First-principles data

wolframite InTaO4 (space group P2/c), +1% biaxial strain in the (001) plane
functional: PBEsol
ΔE vs. the undeformed cell: 2.109 meV per atom
mean biaxial stress (tension positive): 2.763 GPa

Ag2HgGeS3Te (space group Cm), +3% biaxial strain in the (001) plane
functional: r²SCAN
remark: without LO-TO splitting
highest optical phonon frequency at Γ: 351 cm^-1

ordered Cd0.6Zn0.4S0.2Te0.8 (space group No. 8)
functional: PBEsol+D3(BJ)
m_e*: 0.06 m_0

BaSeI (space group No. 12)
functional: HSE06
unit cell dimension a: 8.412 angstrom
lattice parameter b: 6.277 angstrom
lattice parameter c: 9.155 angstrom
crystallographic density D_x: 4.732 g/cc
mean NN distance: 3.059 angstrom
mean nearest-neighbour distance of Se: 2.375 angstrom

ordered In0.2Al0.8Sb0.2As0.8 (space group No. 160), biaxially strained by -0.5% in the (11-20) plane
functional: PBEsol
remark: without LO-TO splitting
highest optical phonon frequency at Γ: 375 cm^-1

MoPd3 (space group No. 59)
functional: AM05
remark: doubtful: it includes the strain energy of another functional's geometry
E_f: -0.10 eV atom⁻¹

ordered Na0.5Rb0.5BiTe2 (space group No. 5)
functional: PBEsol
lowest zone-centre optic mode frequency (negative when imaginary): 20.52 cm^-1

VPt3 (space group Pm-3m), -3% uniaxial strain along [001]
functional: r2SCAN+rVV10
N(E) within ~0.2 eV of E_F: 0.955 states/eV per atom
Fermi-surface average of v_F: 2.897 10⁵ m/s
spin polarization near E_F: 63.99 %
largest atomic spin magnetic moment: 1.670 μ_B
ΔE vs. the undeformed cell: 10.65 meV per atom
uniaxial tensile stress (negative in compression): -7.391 GPa
measured: unstrained VPt3 (phase not stated): ordered moment 1 μB (for V, 1.7 K, atomically ordered)

ordered Sc0.25In0.5Al0.25N (space group No. 160), biaxially strained by -1% in the (0001) plane
functional: GW (G0W0 from PBEsol)
calculated direct band gap: 2.541 eV

BaPt4In (space group F-43m)
functional: PET-OMat-S (machine-learned potential)
G_H: 32.28 GPa
isotropic Young's modulus in the Voigt–Reuss–Hill (VRH) scheme: 88.81 GPa
C11: 164.9 GPa
C12: 96.15 GPa
C44: 30.95 GPa
Voigt-Reuss-Hill Poisson ratio ν_VRH: 0.376

Ir2InPb (space group P4/mmm), on the lattice of Ir2InGa
functional: r²SCAN
mean NN distance: 2.702 angstrom
mean distance between the lead site and the 8 closest atoms: 2.760 angstrom

Pd5Ag3 (space group No. 65), uniaxial strain ∥ [010]: +1.6%, transverse dimensions constant
functional: SCAN
N(E) within ~0.2 eV of E_F: 0.767 states/eV per atom

Ir2Cu2Pd (space group No. 12)
functional: HSEsol
volume: 13.1 Å³ per atom

HfMo3CN3 (space group No. 38)
functional: r2SCAN+SOC
remark: doubtful: it includes the strain energy of another functional's geometry
E_f: -0.58 eV atom⁻¹

Hf2TiS4Se2 (space group No. 156), at the lattice parameters of Hf2SnS4Se2
functional: HSE06+D3(BJ)
calculated direct band gap: 1.064 eV

Mg5S4Te (space group I-4m2)
functional: SevenNet-0 (machine-learned potential)
volume: 25.0 Å³ per atom